Simulation summary

Within r2SCAN+rVV10, the reaction Si-H + H2O → Si-OH + H2 of one molecule with one Si-H bond in amorphous SiN:H network in which H makes up 20% of the atoms (Si44N62H26 cell) (at one 1.48 Å bond picked as typical, with the attacked Si bonded to H at 1.48, N at 1.73, N at 1.74 and N at 1.81 Å, and the leaving H to 1 Si, before the molecule comes) (remark: the glass is a bond-switching model) is found to have a partial charge of the attacked silicon from Bader analysis of 2.97 e and a q_Bader(leaving H) of -0.68 e.
Within r2SCAN+rVV10, the reaction Si-N + H2O → Si-OH + H-N of one molecule with one Si-N bond in a-Si2N2O (at one 1.88 Å bond picked for a low transition state, with the attacked Si bonded to 4 N, and the leaving N to 3 Si at angles of 89° and 156° to the bond, before the molecule comes) (remark: a learned potential made the glass) is found to have a partial charge of the attacked silicon from Bader analysis of 3.02 e and a q_Bader(leaving N) of -2.24 e.
Within r2SCAN+rVV10, the reaction Si-CH3 + HBr → Si-Br + CH4 of one molecule with one Si-CH3 bond in amorphous organosilicate dielectric (SiCOH) averaging 0.67 methyl groups per silicon atom (simulated as Si27C18O45H54) (molecule in place before attack on Si with 3 O and 1 C ligands, at one bond of length 1.83 Å selected for a low TS, leaving C attached to 3 H and 1 Si at 110°, 110° and 113° relative to the bond) (remark: the glass is a bond-switching model) is found to have a partial charge of the attacked silicon from Bader analysis of 3.15 e, a q_Bader(leaving C) of -0.78 e, a Bader charge on the Br atom of the molecule of -0.23 e and a net atomic charge of the transferred H from Bader analysis of 0.22 e.
Within r2SCAN+rVV10, the reaction Si-O + HF → Si-F + H-O of one molecule with one Si-O bond in a-SiO2 (at one 1.65 Å bond picked for a low product, with the attacked Si bonded to 4 O, and the leaving O to 2 Si at an angle of 157° to the bond, with the molecule beside it, before it reacts) (remark: a learned potential made the glass) is found to have a partial charge of the attacked silicon from Bader analysis of 3.27 e, a q_Bader(leaving O) of -1.63 e, a Bader charge on the F atom of the molecule of -0.81 e and a net atomic charge of the transferred H from Bader analysis of 0.76 e.
The reaction Si-H + HCl → Si-Cl + H2 of one molecule with one Si-H bond in hydrogenated amorphous SiCN with 39 atomic percent hydrogen (simulated as Si36N22C28H54) (at one 1.5 Å bond picked as typical, with the attacked Si bonded to 1 H, 1 N and 2 C, and the leaving H to 1 Si, with the molecule beside it, before it reacts) was studied in r2SCAN+rVV10 (remark: the glass is a bond-switching model), where its partial charge of the attacked silicon from Bader analysis equals 2.77 e, its q_Bader(leaving H) equals -0.67 e, its Bader charge on the Cl atom of the molecule equals -0.36 e and its net atomic charge of the transferred H from Bader analysis equals 0.32 e.
The reaction Si-O + H2O → Si-OH + H-O of one molecule with one Si-O bond in a-Al2SiO5 (host alone without the guest molecule, one representative 1.61 Å bond in a 144° Si–O–Si linkage, with 4 O ligands on the Si to be attacked and 2 Si on the leaving O) was studied in r2SCAN+rVV10 (remark: a learned potential made the glass), where its partial charge of the attacked silicon from Bader analysis equals 3.25 e and its q_Bader(leaving O) equals -1.64 e.
The reaction Si-O + HBr → Si-Br + H-O of one molecule with one Si-O bond in organosilicate glass (SiCOH) with CH2 as a quarter of its bridges (modelled as Si32C16O48H32) (at one 1.62 Å bond picked as typical, with the attacked Si bonded to 4 O, and the leaving O to 2 Si at an angle of 136° to the bond, in the product) was studied in r2SCAN+rVV10 (remark: the glass is a bond-switching model; the attacked bond doesn't fully break), where its partial charge of the attacked silicon from Bader analysis equals 3.14 e, its q_Bader(leaving O) equals -1.52 e, its Bader charge on the Br atom of the molecule equals -0.68 e and its net atomic charge of the transferred H from Bader analysis equals 0.69 e.
Within r2SCAN+rVV10, the reaction Si-N + H2S → Si-SH + H-N of one molecule with one Si-N bond in a-Si3N4 (transition-state structure, one representative bond of initial length 1.81 Å between the attacked Si (bound to 4 N) and the departing N (bound to 3 Si, at 114° and 125° to the bond)) (remark: a learned potential made the glass; other bonds change too; the highest of 2 saddles; a higher saddle may lie on the way) is found to have a partial charge of the attacked silicon from Bader analysis of 2.95 e, a q_Bader(leaving N) of -1.88 e, a Bader charge on the S atom of the molecule of -0.75 e and a net atomic charge of the transferred H from Bader analysis of 0.32 e.